Simulation summary

r²SCAN+rVV10 gives the added Zn atom (originally bonded to 5 F) carrying 1 TMEDA (TMEDA = tetramethylethylenediamine) on (110) ZnF2 with one additional ZnF2 unit (1.65 nm² cell) a Bader charge of the Zn atom of 1.35 e, a total Bader charge of the ligands of 0.32 e, an outward displacement of the Zn atom of 0.96 Å, a length of the Zn atom's shortest bond to the surface of 1.87 Å and a number of the Zn atom's remaining bonds to the surface of 2.